First-principles data

Task: estimate the optB86b-vdW result for hexagonal ordered Ta0.4Nb0.6N (P-6m2) (remark: doubtful: it includes the strain energy of another functional's geometry).
Answer: E_form -1.38 eV atom⁻¹

Task: estimate the MACE-MPA-0 (machine-learned potential) result for orthorhombic zinc silicon nitride (Pna2_1) (+0.8% biaxial strain in the (010) plane).
Answer: V/N 10.7 Å3/atom